{"compound": "NbCuSi2", "space_group": "P4/nmm", "method": "r2SCAN", "number of electrons in occupied 4d states per Nb atom": 4.7, "band center ε_4d − E_F of occupied Nb states [eV]": -3.01, "number of electrons in occupied 3d states per Cu atom": 9.7, "band center ε_3d − E_F of occupied Cu states [eV]": -4.15, "number of electrons in occupied 3p states per Si atom": 2.8, "band center ε_3p − E_F of occupied Si states [eV]": -4.28}
{"compound": "V2MnPd9", "space_group": "P4/mmm", "method": "r2SCAN", "number of electrons in occupied 3d states per V atom": 3.7, "band center ε_3d − E_F of occupied V states [eV]": -1.99, "number of electrons in occupied 3d states per Mn atom": 5.4, "band center ε_3d − E_F of occupied Mn states [eV]": -3.03, "number of electrons in occupied 4d states per Pd atom": 9.3, "band center ε_4d − E_F of occupied Pd states [eV]": -2.96}
{"compound": "TlTe2S4", "space_group": "C2", "method": "r2SCAN+rVV10", "number of electrons in occupied 6s states per Tl atom": 1.9, "centre of gravity of the occupied Tl 6s states with respect to the top of the valence band [eV]": -4.26, "number of electrons in occupied 6p states per Tl atom": 1.0, "number of electrons in occupied 5s states per Te atom": 1.9, "centre of gravity of the occupied Te 5s states with respect to the top of the valence band [eV]": -11.46, "number of electrons in occupied 5p states per Te atom": 3.2}
{"compound": "TiGeSe3", "space_group": "Pnma", "method": "r2SCAN+rVV10", "number of electrons in occupied 3d states per Ti atom": 2.6, "centre of gravity of the occupied Ti 3d states with respect to the top of the valence band [eV]": -2.94, "number of electrons in occupied 4s states per Ge atom": 1.8, "centre of gravity of the occupied Ge 4s states with respect to the top of the valence band [eV]": -7.01, "number of electrons in occupied 4p states per Ge atom": 2.0, "number of electrons in occupied 4p states per Se atom": 4.4}
{"compound": "KPt5Ge2", "space_group": "Immm", "method": "r2SCAN", "number of electrons in occupied 3p states per K atom": 6.0, "band center ε_3p − E_F of occupied K states [eV]": -13.96, "number of electrons in occupied 5d states per Pt atom": 9.0, "band center ε_5d − E_F of occupied Pt states [eV]": -3.41, "number of electrons in occupied 4s states per Ge atom": 1.5, "band center ε_4s − E_F of occupied Ge states [eV]": -9.57}
{"compound": "LiIn(CN2)2", "space_group": "Pbcn", "method": "r2SCAN", "number of electrons in occupied 2p states per N atom": 4.0, "centre of gravity of the occupied N 2p states with respect to the top of the valence band [eV]": -3.41}
{"compound": "C12H8CuN6O7", "space_group": "C2/c", "method": "r2SCAN+rVV10", "number of electrons in occupied 3d states per Cu atom": 9.3, "centre of gravity of the occupied Cu 3d states with respect to the top of the valence band [eV]": -2.12, "number of electrons in occupied 2p states per C atom": 2.6, "centre of gravity of the occupied C 2p states with respect to the top of the valence band [eV]": -5.39, "number of electrons in occupied 2p states per O atom": 4.4, "centre of gravity of the occupied O 2p states with respect to the top of the valence band [eV]": -3.97}
{"compound": "Ba2S", "space_group": "P4/nmm", "method": "r2SCAN+rVV10", "number of electrons in occupied 5p states per Ba atom": 6.0, "band center ε_5p − E_F of occupied Ba states [eV]": -14.53, "number of electrons in occupied 3p states per S atom": 5.5, "band center ε_3p − E_F of occupied S states [eV]": -3.71}
{"compound": "Sr3Pd3In8", "space_group": "C2/m", "method": "r2SCAN", "number of electrons in occupied 4d states per Pd atom": 9.4, "band center ε_4d − E_F of occupied Pd states [eV]": -3.04, "number of electrons in occupied 5s states per In atom": 1.2, "band center ε_5s − E_F of occupied In states [eV]": -5.57, "number of electrons in occupied 5p states per In atom": 2.2, "band center ε_5p − E_F of occupied In states [eV]": -2.64}
{"compound": "HfTiV4", "space_group": "F-43m", "method": "r2SCAN", "number of electrons in occupied 5d states per Hf atom": 3.2, "band center ε_5d − E_F of occupied Hf states [eV]": -1.31, "number of electrons in occupied 3d states per Ti atom": 2.8, "band center ε_3d − E_F of occupied Ti states [eV]": -0.85, "number of electrons in occupied 3d states per V atom": 4.0, "band center ε_3d − E_F of occupied V states [eV]": -1.28}
{"compound": "HfZrPdAu", "space_group": "P4mm", "method": "r2SCAN", "number of electrons in occupied 5d states per Au atom": 9.6, "band center ε_5d − E_F of occupied Au states [eV]": -5.17}
{"compound": "BBr3", "space_group": "P63/m", "method": "r2SCAN+rVV10", "number of electrons in occupied 2p states per B atom": 2.1, "number of electrons in occupied 4p states per Br atom": 5.1, "centre of gravity of the occupied Br 4p states with respect to the top of the valence band [eV]": -1.78}
{"compound": "LaPd6Au", "space_group": "P4/mmm", "method": "r2SCAN", "number of electrons in occupied 5d states per La atom": 2.2, "band center ε_5d − E_F of occupied La states [eV]": -2.80, "number of electrons in occupied 4f states per La atom": 0.3, "band center ε_4f − E_F of occupied La states [eV]": -2.05, "number of electrons in occupied 4d states per Pd atom": 9.3, "band center ε_4d − E_F of occupied Pd states [eV]": -2.21}
{"compound": "NbPd4Pt4", "space_group": "I4/mmm", "method": "r2SCAN", "number of electrons in occupied 4d states per Nb atom": 3.9, "band center ε_4d − E_F of occupied Nb states [eV]": -3.68, "number of electrons in occupied 4d states per Pd atom": 9.2, "band center ε_4d − E_F of occupied Pd states [eV]": -2.90, "number of electrons in occupied 5d states per Pt atom": 8.9, "band center ε_5d − E_F of occupied Pt states [eV]": -3.37}
{"compound": "La2UPuN6", "space_group": "P21/c", "method": "r2SCAN", "number of electrons in occupied 2p states per N atom": 3.7, "centre of gravity of the occupied N 2p states with respect to the top of the valence band [eV]": -2.40}
{"compound": "Mg2Rh5B4", "space_group": "Fmmm", "method": "r2SCAN", "number of electrons in occupied 4d states per Rh atom": 8.3, "band center ε_4d − E_F of occupied Rh states [eV]": -3.28, "number of electrons in occupied 2p states per B atom": 2.4, "band center ε_2p − E_F of occupied B states [eV]": -4.16}
{"compound": "GdY2Pd3In3", "space_group": "Amm2", "method": "r2SCAN", "number of electrons in occupied 4d states per Pd atom": 9.3, "band center ε_4d − E_F of occupied Pd states [eV]": -3.33, "number of electrons in occupied 5s states per In atom": 1.1, "band center ε_5s − E_F of occupied In states [eV]": -5.81, "number of electrons in occupied 5p states per In atom": 2.2, "band center ε_5p − E_F of occupied In states [eV]": -2.34}
{"compound": "La2Rh2AuSi3", "space_group": "Amm2", "method": "r2SCAN", "number of electrons in occupied 5d states per Au atom": 9.5, "band center ε_5d − E_F of occupied Au states [eV]": -5.54, "number of electrons in occupied 3p states per Si atom": 2.9, "band center ε_3p − E_F of occupied Si states [eV]": -3.34}
{"compound": "Ca3BiRu4O14", "space_group": "R-3m", "method": "r2SCAN", "number of electrons in occupied 6s states per Bi atom": 1.6, "centre of gravity of the occupied Bi 6s states with respect to the top of the valence band [eV]": -9.04, "number of electrons in occupied 6p states per Bi atom": 1.3, "centre of gravity of the occupied Bi 6p states with respect to the top of the valence band [eV]": -4.38, "number of electrons in occupied 4d states per Ru atom": 5.7, "centre of gravity of the occupied Ru 4d states with respect to the top of the valence band [eV]": -4.21}
{"compound": "Tl2CaMgCl6", "space_group": "C2/m", "method": "r2SCAN+rVV10", "number of electrons in occupied 6s states per Tl atom": 2.0, "centre of gravity of the occupied Tl 6s states with respect to the top of the valence band [eV]": -2.68, "number of electrons in occupied 6p states per Tl atom": 0.7, "number of electrons in occupied 3p states per Cl atom": 5.7, "centre of gravity of the occupied Cl 3p states with respect to the top of the valence band [eV]": -1.56}
{"compound": "Li2CoAlO4", "space_group": "C2/m", "method": "r2SCAN+U", "number of electrons in occupied 3d states per Co atom": 7.2, "centre of gravity of the occupied Co 3d states with respect to the top of the valence band [eV]": -1.77, "number of electrons in occupied 3p states per Al atom": 0.6, "centre of gravity of the occupied Al 3p states with respect to the top of the valence band [eV]": -4.31, "number of electrons in occupied 2p states per O atom": 5.2, "centre of gravity of the occupied O 2p states with respect to the top of the valence band [eV]": -2.93}
{"compound": "Hf2CuGe", "space_group": "P21/m", "method": "r2SCAN", "number of electrons in occupied 5d states per Hf atom": 3.1, "band center ε_5d − E_F of occupied Hf states [eV]": -1.96, "number of electrons in occupied 3d states per Cu atom": 9.6, "band center ε_3d − E_F of occupied Cu states [eV]": -3.72, "number of electrons in occupied 4s states per Ge atom": 1.3, "band center ε_4s − E_F of occupied Ge states [eV]": -9.20}
{"compound": "Mg10In6Ga", "space_group": "P-31m", "method": "r2SCAN", "number of electrons in occupied 5s states per In atom": 1.6, "band center ε_5s − E_F of occupied In states [eV]": -5.51, "number of electrons in occupied 5p states per In atom": 3.1, "band center ε_5p − E_F of occupied In states [eV]": -2.58, "number of electrons in occupied 4s states per Ga atom": 1.7, "band center ε_4s − E_F of occupied Ga states [eV]": -5.83}
{"compound": "AgCuTiSe3", "space_group": "P21/m", "method": "r2SCAN", "number of electrons in occupied 4d states per Ag atom": 9.9, "centre of gravity of the occupied Ag 4d states with respect to the top of the valence band [eV]": -4.34, "number of electrons in occupied 3d states per Cu atom": 9.7, "centre of gravity of the occupied Cu 3d states with respect to the top of the valence band [eV]": -2.97, "number of electrons in occupied 3d states per Ti atom": 2.7, "centre of gravity of the occupied Ti 3d states with respect to the top of the valence band [eV]": -2.97}
{"compound": "Co2GaAl", "space_group": "Fm-3m", "method": "r2SCAN", "number of electrons in occupied 3d states per Co atom": 8.0, "band center ε_3d − E_F of occupied Co states [eV]": -2.08, "number of electrons in occupied 4s states per Ga atom": 1.0, "band center ε_4s − E_F of occupied Ga states [eV]": -8.11, "number of electrons in occupied 4p states per Ga atom": 2.4, "band center ε_4p − E_F of occupied Ga states [eV]": -4.66}
{"compound": "C14H16CdI2N4O2", "space_group": "C2/c", "method": "r2SCAN+rVV10", "number of electrons in occupied 2p states per C atom": 2.7, "centre of gravity of the occupied C 2p states with respect to the top of the valence band [eV]": -4.81, "number of electrons in occupied 2p states per O atom": 4.6, "centre of gravity of the occupied O 2p states with respect to the top of the valence band [eV]": -2.74, "number of electrons in occupied 5p states per I atom": 5.6, "centre of gravity of the occupied I 5p states with respect to the top of the valence band [eV]": -0.42}
{"compound": "CaIrGa4", "space_group": "Pmma", "method": "r2SCAN", "number of electrons in occupied 5d states per Ir atom": 8.1, "band center ε_5d − E_F of occupied Ir states [eV]": -3.27, "number of electrons in occupied 4s states per Ga atom": 1.1, "band center ε_4s − E_F of occupied Ga states [eV]": -6.47, "number of electrons in occupied 4p states per Ga atom": 2.2, "band center ε_4p − E_F of occupied Ga states [eV]": -3.45}
{"compound": "Y4RhIn12", "space_group": "Im-3m", "method": "r2SCAN", "number of electrons in occupied 4d states per Y atom": 2.2, "band center ε_4d − E_F of occupied Y states [eV]": -2.17, "number of electrons in occupied 4d states per Rh atom": 8.5, "band center ε_4d − E_F of occupied Rh states [eV]": -2.44, "number of electrons in occupied 5s states per In atom": 1.1, "band center ε_5s − E_F of occupied In states [eV]": -5.69}
{"compound": "Li2ScNpO6", "space_group": "R3", "method": "r2SCAN", "number of electrons in occupied 2p states per O atom": 4.7, "centre of gravity of the occupied O 2p states with respect to the top of the valence band [eV]": -2.05}
{"compound": "Sr3Cu2P4", "space_group": "C2/m", "method": "r2SCAN", "number of electrons in occupied 3d states per Cu atom": 9.7, "band center ε_3d − E_F of occupied Cu states [eV]": -3.54, "number of electrons in occupied 3p states per P atom": 4.3, "band center ε_3p − E_F of occupied P states [eV]": -3.19}
{"compound": "Mg2Ir2B", "space_group": "Cmmm", "method": "r2SCAN", "number of electrons in occupied 5d states per Ir atom": 8.3, "band center ε_5d − E_F of occupied Ir states [eV]": -3.36, "number of electrons in occupied 2p states per B atom": 2.8, "band center ε_2p − E_F of occupied B states [eV]": -5.31}
{"compound": "Mn3FeRh2As3", "space_group": "Amm2", "method": "r2SCAN", "number of electrons in occupied 4s states per As atom": 1.6, "band center ε_4s − E_F of occupied As states [eV]": -12.58, "number of electrons in occupied 4p states per As atom": 3.9, "band center ε_4p − E_F of occupied As states [eV]": -4.87}